First-principles data

reactant complex of the gas-phase reaction Si(CH3)2(N(CH3)2)2 + Si(OH)(OSiH3)3 → Si(CH3)2(N(CH3)2)(OSi(OSiH3)3) + HN(CH3)2, singlet; second reactant: a molecular model of a lone silanol; surface modeled: silica / ωB97X-D3(BJ) / Si-N internuclear distance for the bond broken in going from reactants to products: 1.77 angstrom / silicon-nitrogen bond order from Mayer analysis for the bond that the reaction breaks: 0.91 / H-O internuclear distance for the bond broken in going from reactants to products: 1.00 angstrom / hydrogen-oxygen bond order from Mayer analysis for the bond that the reaction breaks: 0.84 / r_Si–O (bond formed during the reaction): 3.73 angstrom / Mayer bond index of the Si-O bond that the reaction creates: 0.00
short-circuited Rh(111)/Hf$_{0.5}$Zr$_{0.5}$O$_{2}$(111)/Rh(111) capacitor with the film in the ferroelectric Pca2_1 phase, monodomain ordered-alloy ferroelectric 8 cation layers thick, fcc Rh constrained to its in-plane lattice, abrupt interfaces, polarization with respect to Fm-3m fluorite / PBEsol with a finer k-mesh on r2SCAN+rVV10 geometries (remark: the same calculation in r2SCAN+rVV10 missed its lab check; includes any change in the interface's bonding) / change in electron Schottky barrier height on polarization reversal (P away from minus toward the electrode): -0.10 eV